Within LDA, ZrS2 in P63mc (-4.5% biaxial strain in the (0001) plane, other dimensions held) is found to have a calculated energy gap of 0.42 eV. In the lab, unstrained ZrS2 (C6, P-3m1) shows a band gap of 1.68 eV (indirect). SrGa2P2 in R-3m was studied in r2SCAN50+SOC (remark: doubtful), where its calculated energy gap equals 2.37 eV. Nb4InGeN2 in P-6m2 was studied in PBEsol+DMFT, where its calculated energy gap equals 0.00 eV. ordered Cs0.5Rb0.5AlS2 in C2 (-2% [010] uniaxial strain) was studied in HSE06, where its calculated energy gap equals 4.48 eV. ScAuAg in P4/mmm was studied in HISS, where its calculated energy gap equals 0.00 eV. Ga4BP5 in I-4m2 was studied in PBEsol+D3(BJ), where its calculated energy gap equals 0.59 eV. Within HSE06, KRb2ScCl6 in R-3 is found to have a calculated energy gap of 5.81 eV. Within MVS, zircon-type bismuth orthovanadate (uniaxial ε_[001] = +4.5%, ε_⊥ = 0) is found to have a calculated energy gap of 2.75 eV.